Computed values

Formula & Symmetry & System & Functional & Remark & Result \\
\hline
monoclinic hafnia & P2$_{1}$/c, no. 14 & Ir$_\text{i}$ center, spin magnetic moments of 1 and 0 μB in charge states 0 and -1, respectively, metastable in charge state 0 & DD-r²SCAN & one charge is never the lowest (negative U); the host also self-traps holes; such values missed their lab check & spectral width of the emission at T = 0 K (h⁺ capture, initial q = -1) 0.50 eV \\
β-Si3N4 & P63/m & Re on Si's site, net spin 1 μB at charge -4 and 2 μB at charge -5, in a metastable form at charge -4 & hybrid DFT (HSE06) & one charge is never the lowest (negative U); a lower electronic state was found; an unsure charge correction; such values missed their lab check & photoluminescence linewidth at 0 K for recombination of a conduction-band electron with the defect in charge state -4 0.50 eV; spectral width of the emission at T = 0 K (h⁺ capture, initial q = -5) 0.48 eV \\
diamond cubic Si & Fd-3m & Zn on Si's site, net spin 1 μB at charge -1 and 0 μB at charge -2 & hybrid DFT (HSE06) & this level is far from its measurements; such values missed their lab check & photoluminescence linewidth at 0 K for recombination of a conduction-band electron with the defect in charge state -1 0.16 eV \\